At the rVV10 level, AuSnBi [I4mm, No. 107] shows a calculated bandgap of 0.0 eV.